DFT results

r²SCAN run on V_O+H near the SiO₂/4H-SiC polar-face interfaces, depth 5.0 Å from interface 1 into amorphous SiO₂, 4H-SiC Si face (0001) (remark: one site in one model; not checked against measurements) finished: binding energy (positive if bound) relative to interstitial H 4.1 Å into the amorphous SiO2 (Fermi level at the VBM of 4H-SiC) = 0.92 eV, binding energy (positive if bound) relative to interstitial H 4.1 Å into the amorphous SiO2 (Fermi level at mid-gap of 4H-SiC) = 0.94 eV, binding energy (positive if bound) relative to interstitial H 4.1 Å into the amorphous SiO2 (Fermi level at the CBM of 4H-SiC) = 0.81 eV